Task: estimate the DFT-PBEsol result for Ti2VTa2C5 (space group R-3m) (+1.5% biaxial strain in the (0001) plane, other dimensions held).
Answer: energy relative to the unstrained cell 10.20 meV/atom and mean in-plane stress, positive in tension 10.40 GPa

Q: What does MACE-MPA-0 (machine-learned potential) give for LaCo2GeSi (space group I4mm) (-1.5% biaxial strain in the (110) plane)?
A: The energy relative to the unstrained cell is 5.413 meV/atom and the mean in-plane stress, positive in tension is -3.541 GPa.

Task: estimate the rigid-ion Morse (force field) result for Ba3ZrTi2O9 (space group Pmm2) (+2.4% biaxial strain in the (001) plane) (remark: doubtful).
Answer: energy relative to the unstrained cell 13.98 meV/atom and mean in-plane stress, positive in tension 6.572 GPa

Q: What does PET-OMat-S (machine-learned potential) give for Sc6InN7 (space group R-3m) (+0.75% uniaxial strain along [11-20])?
A: The energy relative to the unstrained cell is 0.706 meV/atom and the uniaxial stress, positive in tension is 2.539 GPa.